Simulation summary

N1 Ti1 [#225], Si incorporated on the Ti sublattice, rich limits from the elemental reference phases or the onset of spontaneous vacancy formation, neglecting secondary compound phases | r²SCAN (remark: not checked against measurements) | heat of solution of bulk silicon at the Ti-rich limit 3.06 eV | heat of solution of bulk silicon at the N-rich limit 0.84 eV
β-Si3N4(0001) with 6.0 OH and 6.0 NH per nm², ordered monolayer of the silanetriol C12H28O3Si (O-H* + R-Si(OH)3 → O-Si(OH)2R* + H2O, R = dodecyl), 2 molecules per nm², 1 per cell | r2SCAN+rVV10 on rev-vdW-DF2 geometries (remark: this kind of calculation missed its lab check; such changes were mostly too negative; the silanes aren't cross-linked) | work function shift ΔΦ on coating (vacuum-level step, excluding band bending) -1.42 eV
SiH2I2 adsorbate on the clean (110) surface of tungsten, coverage 0.88 per nm², reacted: split into SiH2 (on W) and 2 × I (on W), 2 I-Si bonds opened | vdW-DF2 (remark: the same calculation in r2SCAN+rVV10 missed its lab check; other products may be lower) | adsorption energy with surface reaction, referenced to the gas-phase molecule (exothermic negative) -3.81 eV
reduced-density amorphous InGaZnO4 (ρ = 5.24 g cm⁻³), O atom (neighbours Ga at 1.79 Å (which has 4 O), In at 2.10 Å (5 O), In at 2.21 Å (5 O); 2.0 Å from the defect) at an O vacancy holding one H (charge -1; as H on metal; the missing O was bonded to 1 In, 1 Ga and 1 Zn; nearest metals Ga at 1.8 Å, Zn at 2.1 Å, In at 2.3 Å, Zn at 2.9 Å and Zn at 3.2 Å) | HSE06 on r2SCAN geometries (remark: such values missed their lab check; a learned potential made the glass; it may ionize in a larger cell; metals trap two of the electrons, and in HSE06 such forms are almost never as stable as charge +1) | C_Q (e²qQ/h) of ¹⁷O 5.82 MHz | quadrupole asymmetry parameter η 0.63